DFT results

The band of the Mo-O stretch of O bonded to Mo (one mode per cell) at the reacting site after the step O-H* + O-MoOCl3* → (O)2MoOCl2* + HCl (earlier: MoOCl4 binds at O-H and loses Cl as HCl) on amorphous SiO2 with 4.1 OH per nm² (1.5 nm² cell) was studied in r2SCAN+rVV10 (remark: one small patch, and a learned potential made the glass; the product may have lower forms), where its average length of the bonds undergoing the stretching vibration equals 1.656 Å and its Cartesian force constant of the bonded pair projected onto the bond axis equals 55.9 eV/Å².